{"formula": "titanium dioxide", "sg": "Pnma", "case": "+1% biaxial strain in the (010) plane", "xc": "Buckingham (force field)", "remark": "doubtful: it relaxed to a cell whose proportions differ from the given one's by over 8%", "energy relative to the unstrained cell [meV/atom]": 1.955, "mean in-plane stress, positive in tension [GPa]": 1.985}